Computed values

[r2SCAN+rVV10 shifted to the HSE06 gap] Cs2SiB4S9 (C2): refractive index at 589 nm nearly normal to the bc plane = 2.05, refractive index at 589 nm for light polarized along b = 2.09, refractive index n for 589 nm light polarised at 8° to the c axis = 2.17
[r2SCAN+U] monoclinic Ca₂CuRuO₆ (P2₁/c): atomic volume = 11 A^3/atom
[r2SCAN] Ca2GaNbO6 (P21/c): CBM effective mass = 3.10 mₑ
[r2SCAN] tetragonal Pd₃Al₂ (I4/mmm): mean net atomic charge of Pd from Bader analysis = -1.29 e, mean net atomic charge of Al from Bader analysis = 1.93 e
[r2SCAN] orthorhombic Pb₂AlSnS₅ (Cmc2₁): d_NN(Al–S) = 2.22 angstrom, d_NN(Sn–S) = 2.60 angstrom, d_NN(Pb–S) = 2.83 angstrom
[r2SCAN] Ni3Ga2Al2 (R-3m): ρλ along the worst axis = 11.9 ×10⁻¹⁶ Ω m²
[r2SCAN] tetragonal AmOBr (P4/nmm): degree of transport spin polarisation = 100 %
[r2SCAN] MgAuZn4 (F-43m): atomic volume = 15 A^3/atom